compound  symmetry  case  functional  remark  result
RaI4  P-1, no. 2  substitutional Br impurity at the I site (Br(I)) (site 2 of 4), on 1 of 24 sublattice sites  r2SCAN+D3(BJ)-ATM  -  calculated widest band gap in the vicinity of the Fermi level 1.699 eV; calculated energy gap between occupied and unoccupied states 1.699 eV
SnGeIn4Te8  C2/m, no. 12  sheet, 2 layers thick  r²SCAN  -  IP 5.15 eV
Bi2S3  R-3c  (0001) surface, 9.3 Å film  GGA-PBEsol  -  CBM depth below vacuum 3.66 eV
Pd3MnS4  P4_2/m, no. 84  -  r²SCAN  -  net magnetic moment μ 0.56 Bohr magnetons per atom
Co4Pd  R-3m, no. 166  -  HSE  doubtful: it includes the strain energy of another functional's geometry  E_form -0.08 eV per atom
Nb3In  Pm-3n  Na substituting for In, 1 in 8  HISS  -  average DOS within approximately ±0.4 eV of the Fermi level 0.798 states/eV per atom
LaCoNi  P-6m2, no. 187  neutral Co on the Ni site (Co(Ni)), relative to the pure elements, supercell of 24 atoms  MACE-MPA-0 (machine-learned potential)  -  energy of formation 0.25 eV
ordered PtSe1.6Te0.4  P-3m1, no. 164  substitutional P impurity at the Se site (P(Se)) (site 3 of 4), on 1 of 24 sublattice sites  r2SCAN+D3(BJ)  -  a-axis length 3.794 Å; c lattice constant 25.83 Å; average distance from the dopant site to its 3 nearest neighbors 2.416 Å; volumetric strain based on volume per atom -0.361 %
Sr4Cu4Sc3AlN4  I4mm, no. 107  -  r2SCAN+D3(BJ)-ATM+SOC  -  average DOS within approximately ±0.4 eV of the Fermi level 0.272 states/eV per atom
MgHfNi4  F-43m  neutral Mg vacancy, 24-atom cell  HISS  -  average DOS within approximately ±0.4 eV of the Fermi level 0.433 states/eV per atom
Sr2Pt2Pd2P3  I-4m2, no. 119  (100) surface plane, film thickness 4.2 Å  HSE  -  calculated band-gap energy 0.00 eV
HfCoSi  I4/mmm, no. 139  (100) surface plane, film thickness 9.2 Å  r2SCAN+rVV10  -  average DOS within approximately ±0.2 eV of the Fermi level 0.691 states/eV per atom
HfS  I4_1md, no. 109  -  HSEsol  -  calculated smallest direct gap 0.414 eV
HfAgZn  P-62m  neutral Ag vacancy (next to 2 Ag, 3 Hf and 6 Zn), 27-atom cell  GGA-PBEsol  -  average DOS within approximately ±0.4 eV of the Fermi level 0.627 states/eV per atom
SnGeTe2  Fdd2  (100) surface, 15.1 Å film  HISS+SOC  -  calculated band-gap energy 0.55 eV
PtCuAl  F-43m, no. 216  (110) surface plane, film thickness 6.1 Å  r²SCAN  -  mean NN distance 2.465 Å; slab thickness between the outermost nuclei 4.126 Å; minimum interatomic distance 2.451 Å
In2Ga3As2Sb3  Imm2  (100) surface, 8.6 Å film  r²SCAN  -  CBM depth below vacuum 4.08 eV
RuCo2Ag  P3m1, no. 156  -  mBEEF  -  average DOS within approximately ±0.2 eV of the Fermi level 0.841 states/eV per atom; Fermi velocity averaged over the Fermi surface 3.220 10⁵ m/s; electron spin polarization in an energy window around E_F -40.60 %; highest spin magnetic moment among all atomic sites 1.931 Bohr magnetons
Cu2ZnSnSe3Te  Cm, no. 8  substitutional As impurity at the Te site (As(Te)), on 1 of 4 sublattice sites  PET-MAD-S 1.6 (machine-learned potential)  -  ΔE_sub 0.56 eV
AcCdAsO  P4/nmm, no. 129  -  DD-r2SCANH  -  calculated band-gap energy 1.80 eV
Mn2TiS4  C2/m, no. 12  -  HSE03  -  average DOS within approximately ±0.2 eV of the Fermi level 0.290 states/eV per atom; electron spin polarization in an energy window around E_F 56.73 %; highest spin magnetic moment among all atomic sites 3.863 Bohr magnetons
Hf6Fe5Ni  Immm, no. 71  (001) surface plane, film thickness 19.8 Å  HSE  doubtful: it includes the strain energy of another functional's geometry  γ_surf 2.71 J/m²
Ba4PtPd2  I-42d, no. 122  substitutional Al impurity at the Pt site (Al(Pt)), on 1 of 4 sublattice sites  r²SCAN  -  ΔE_sub 2.10 eV
Ga2Al3PAs4  R3m, no. 160  -  HSE  -  calculated widest band gap in the vicinity of the Fermi level 1.961 eV; calculated energy gap between occupied and unoccupied states 1.961 eV